DFT results

Within hybrid DFT (HSE06), cadmium substituting for hafnium (Cd_Hf) in monoclinic HfO2 (No. 14) (N↑ − N↓ equivalent to 1 μB at q = -1 and 0 μB at q = -2) (remark: one charge is never the lowest (negative U); the carrier changes its orbital on the way; the host also self-traps holes; such barriers missed their lab check, and real ones can be far lower) is found to have a Marcus capture barrier (hole capture at charge -2) of 0.00 eV.
Within DFT (r2SCAN), interstitial Sc in diamond cubic Si (Fd-3m) (net spin 0 μB at charge +3 and 1 μB at charge +2) (remark: one charge would lose its carrier to a band; such barriers missed their lab check, and real ones can be far lower) is found to have a Marcus capture barrier (hole capture at charge +2) of 0.11 eV.
Within hybrid DFT (HSE06), interstitial C in β-Si3N4 (P63/m) (net spin 1 μB at charge -1 and 0 μB at charge -2, in a metastable form at charge -1) (remark: such barriers missed their lab check, and real ones can be far lower) is found to have a Marcus capture barrier (hole capture at charge -2) of 0.51 eV.
The nitrogen vacancy (V_N) in GaN (N↑ − N↓ equivalent to 0 μB at q = +1 and 1 μB at q = 0) was studied in hybrid DFT (HSE06) (remark: from an extrapolated curve; such barriers missed their lab check, and real ones can be far lower), where its Marcus capture barrier (electron capture at charge +1) equals 0.13 eV and its Marcus capture barrier (hole capture at charge 0) equals 1.98 eV.